First-principles data

With PBEsol, we obtain for AgAu4Zr in F-43m, No. 216 a Poisson's ratio (Hill average) of 0.365, a longitudinal speed of sound in a polycrystal of 3.855 km/s, a transverse speed of sound in a polycrystal of 1.777 km/s and an elastic Debye temperature of 226.3 K.
Calculations on BiBr6KSr in P312, No. 149 with HSE06 yield a lowest optical phonon at the zone centre (negative if imaginary) of 21.40 cm⁻¹.
With PBEsol, we obtain for MgSSe5Sr5 in Cm, No. 8 a static permittivity of 17.0.
With PBEsol, we obtain for delta′-niobium(III) nitride in P63/mmc, No. 194 (+1.5% uniaxial strain along [1-100]) a lowest optical phonon at the zone centre (negative if imaginary) of 168.4 cm⁻¹.
With HSE06, we obtain for WC-type SeZr a volume of 19.7 Å³ per atom.
With r²SCAN+D3(BJ), we obtain for InSb3Se2Te4 in R3m (on the lattice of BiSb3Se2Te4) (remark: without LO-TO splitting) a top optical phonon of 183 cm⁻¹.
With PBEsol, we obtain for diantimony pentoxide in Fdd2, No. 43 (-1% biaxial strain in the (001) plane) (remark: without LO-TO splitting) a top optical phonon of 834 cm⁻¹.
With PBEsol, we obtain for AlVO4 in F-43m a lowest optical phonon at the zone centre (negative if imaginary) of 25.94 cm⁻¹, a mean electronic relative permittivity of 2.567, a long-wavelength refractive index (mean over directions) of 1.602 and a birefringence (extraordinary less ordinary index) of 0.000.
With PBEsol, we obtain for CsKO4Os in I-4, No. 82 a bulk modulus of 16 GPa.
Calculations on calcium hexafluoroplumbate(IV) in Fm-3m, No. 225 (at 4 GPa) with SG4 (remark: without LO-TO splitting) yield a top optical phonon of 611 cm⁻¹.
Calculations on CsNaOsO4 in I-4 (on the lattice of RbNaOsO4) with optPBE-vdW (remark: without LO-TO splitting) yield a top optical phonon of 853 cm⁻¹.
With HSE06, we obtain for AgHTe in P21/m, No. 11 (remark: doubtful: it relaxed to a cell whose proportions differ from the given one's by over 8%) a volume of 24.7 Å³ per atom.
Calculations on FeGe2 in I4/mcm (-1.6% uniaxial strain along [001]) with PET-OMat-S (machine-learned potential) yield an energy relative to the unstrained cell of 2.932 meV/atom and a uniaxial stress, positive in tension of -3.969 GPa.
With r²SCAN, we obtain for Li3NaS4Ti in P-43m, No. 215 a calculated smallest direct gap of 3.201 eV.
With r²SCAN+rVV10, we obtain for RbSe3SiTl in P1, No. 1 an energy of formation of -0.85 eV per atom.
With HSE06+D3(BJ), we obtain for 2H-niobium(IV) selenide (+4.5% biaxial strain in the (0001) plane) a lowest optical phonon at the zone centre (negative if imaginary) of 17.29 cm⁻¹.
With DD-RSH-CAM, we obtain for Ba2O3Sr in Cmcm, No. 63 a calculated band gap of 5.30 eV.
With PBEsol, we obtain for STe4Zn5 in I-4m2, No. 119 (remark: doubtful) a static permittivity of 11.5.
With sX-LDA, we obtain for B2CS in I-42d, No. 122 a calculated band gap of 1.84 eV.
With AM05+U, we obtain for HfNb2O8Sr in P-3m1, No. 164 a calculated band gap of 4.23 eV.
Calculations on AgGa2LiTe4 in I-4, No. 82 (+3.6% uniaxial strain along [110], other dimensions held) with PET-OMat-S (machine-learned potential) yield an energy relative to the unstrained cell of 6.500 meV/atom and a uniaxial stress, positive in tension of 1.768 GPa.
With PET-MAD-S 1.6 (machine-learned potential), we obtain for Ag4AuSn in C2, No. 5 (-1.2% uniaxial strain along [001]) (remark: without LO-TO splitting) a top optical phonon of 156 cm⁻¹.
Calculations on VSb2 in I4/mcm (-1% biaxial strain in the (110) plane) with LDA yield a density of states within about 0.2 eV of the Fermi level of 0.812 states/eV per atom, an energy relative to the unstrained cell of 2.997 meV/atom and a mean in-plane stress, positive in tension of -2.603 GPa.
With SevenNet-0 (machine-learned potential), we obtain for SrGaB2S3O3 in P1 (remark: doubtful: it relaxed to a cell whose proportions differ from the given one's by over 8%) an energy of formation of -1.54 eV per atom.